DFT results

Formula, Space group, Method, Theoretical density [g cm⁻³], Energy relative to competing phases [meV/atom]
KNdTe2, R-3m, DFT (PBE), 4.77, -117